Simulation summary

We ran rev-vdW-DF2 on TiCpCl adsorbed on Si/Ti-terminated Ti5Si3(0001) (remark: the program warned about an electronic state) and found that its nearest surface Si distance from adsorbate Ti is 2.46 Å, its shortest adsorbate-surface Ti-Ti bond length is 2.75 Å, its nearest surface Ti distance from adsorbate C is 2.24 Å, its nearest surface Ti distance from adsorbate H is 2.12 Å, its nearest surface Ti distance from adsorbate Cl is 2.43 Å and its d_max(Ti-C) within the adsorbate is 2.42 Å.